Calculated properties

At the DFT (r2SCAN) level, trigonal In3AlNSb3 (space group P3m1) shows a volume of 28.5 Å³/atom.